substitutional Al on the Hf site in the TiN(001)/m-HfO₂(010)/TiN(001) MIM stack, O-rich by 3.7 per nm², in monoclinic HfO₂, 10.8 Å from the outermost electrode layer at interface 2, site with 7 O nearest neighbours, areal density 9.4×10¹³ cm⁻² by r²SCAN (remark: one site in one model) => charge state q(EF = EF,electrode) -1 e, Bader electrons gained by the electrode from the defect -0.46, Bader partial charge of Al 2.60 e, nearest-neighbour distance of the Al atom (Al–O) 1.85 Å